Computed values

Nb2AlGa5 (Cmmm)
functional: DFT (PBE)
ρ: 7.282 g cm⁻³
avg. NN distance rNN: 2.702 Å
a-axis lattice constant: 5.415 Å
b: 8.732 Å
c lattice constant: 5.415 Å
avg. distance from Ga to its 12 NNs: 2.839 Å

Au2In4Ag3Sn (Amm2)
functional: DFT (PBEsol)
ρ: 10.51 g cm⁻³
avg. NN distance rNN: 2.937 Å
a-axis lattice constant: 4.428 Å
b: 4.436 Å
c lattice constant: 20.85 Å
avg. distance from Sn to its 12 NNs: 2.993 Å

Li6Sb2Se5S (P1)
functional: DFT (PBEsol)
ρ: 3.885 g cm⁻³
avg. NN distance rNN: 2.539 Å
a-axis lattice constant: 7.303 Å
b: 7.305 Å
c lattice constant: 7.794 Å
avg. distance from S to its 5 NNs: 2.497 Å

Y2AlIn5 (I4/mmm)
functional: DFT (PBE)
ρ: 6.670 g cm⁻³
avg. NN distance rNN: 3.240 Å
a-axis lattice constant: 6.481 Å
c lattice constant: 9.233 Å
avg. distance from Al to its 12 NNs: 3.248 Å
avg. distance from In to its 12 NNs: 3.248 Å

CdZnGeO4 (Pmma)
functional: DFT (PBEsol)
ρ: 6.347 g cm⁻³
avg. NN distance rNN: 1.951 Å
a-axis lattice constant: 6.042 Å
b: 3.111 Å
c lattice constant: 8.753 Å
avg. distance from Ge to its 6 NNs: 1.969 Å

B4PN3 (P-43m)
functional: DFT (PBEsol)
ρ: 3.317 g cm⁻³
avg. NN distance rNN: 1.660 Å
a-axis lattice constant: 3.875 Å
avg. distance from N to its 4 NNs: 1.638 Å
avg. distance from P to its 4 NNs: 1.812 Å

LaYP2O8 (I-4m2)
functional: DFT (PBEsol)
ρ: 4.535 g cm⁻³
avg. NN distance rNN: 1.690 Å
a-axis lattice constant: 7.056 Å
c lattice constant: 6.144 Å
avg. distance from Y to its 8 NNs: 2.383 Å
avg. distance from La to its 8 NNs: 2.437 Å

YLu3O6 (Cm)
functional: r2SCAN meta-GGA
ρ: 9.144 g cm⁻³
avg. NN distance rNN: 2.216 Å
a-axis lattice constant: 13.12 Å
b: 3.588 Å
c lattice constant: 6.218 Å
lattice angle β of the conventional cell: 118.3 degrees